DFT results

| crystal | case | theory | remark | orders of magnitude in uptake-rate ratio, TiSi2(001) over SiO2, at 150 °C | orders of magnitude in uptake-rate ratio, TiSi2(001) over SiO2, at 250 °C | orders of magnitude in uptake-rate ratio, TiSi2(001) over SiO2, at 350 °C |
|---|---|---|---|---|---|---|
| bare C54-TiSi2(001) versus amorphous SiO2 with 4.1 OH per nm² | initial uptake of methoxo(methyl)bis(methylcyclopentadienyl)hafnium with no inhibitor, precursor at 10 Pa | transition-state theory on rev-vdW-DF2//r2SCAN+rVV10 (no better than guessing on published processes) | this method missed its lab check on sticking probabilities; first steps on ideal surfaces, not a film's selectivity; one patch of a glass that a learned potential made; the reference surface relaxed to a lower form; the slab has a lower form; this approach missed its lab check on selectivity; uptake on TiSi2(001) may be too high | 0.1 | 0.9 | 1.9 |